Computed values

As substituting for Ge (site 1 of 3) in SiGe (P3m1) (1 in 12) was studied in PBEsol, where its ΔE_sub equals 0.4 eV. Re substituting for W in WAlO4 (Cmmm) (1 in 4) was studied in PBEsol (remark: doubtful: a reported test of magnetic order or of stability may not show what is said of it), where its ΔE_sub equals 1.3 eV.